{"formula": "tetragonal lead titanate", "case": "Li incorporated on the Pb sublattice (Li_Pb)", "xc": "DD-RSH-CAM", "d_min(Li–O), q = +1 [Å]": 2.00, "Li off-site displacement, q = +1 [Å]": 0.97, "d_min(Li–O), q = -1 [Å]": 2.00, "Li off-site displacement, q = -1 [Å]": 0.98}